Calculated properties

## Na2TlTaO4 in I-42m, no. 121
r2SCAN results
conduction-band effective mass parallel to the ab plane: 0.58 m_0
c-axis electron effective mass: 0.94 m_0